Simulation summary

[r2SCAN+rVV10] Tl₃Y₂USe₆ (C2/m): distance between the nearest yttrium and selenium atoms = 2.87 Å, distance between the nearest uranium and selenium atoms = 2.93 Å, distance between the nearest thallium and selenium atoms = 3.27 Å
[r²SCAN] CaLaGa₃O₇ (P2₁): distance between the nearest gallium and oxygen atoms = 1.80 Å, distance between the nearest calcium and oxygen atoms = 2.35 Å, distance between the nearest lanthanum and oxygen atoms = 2.41 Å
[r2SCAN+rVV10] MgPo₂ (Pa3̄): distance between nearest polonium atoms = 2.96 Å, distance between the nearest magnesium and polonium atoms = 3.03 Å
[r²SCAN] MgSc₃S₄ (I4/mmm): distance between the nearest magnesium and sulfur atoms = 2.53 Å, distance between the nearest scandium and sulfur atoms = 2.60 Å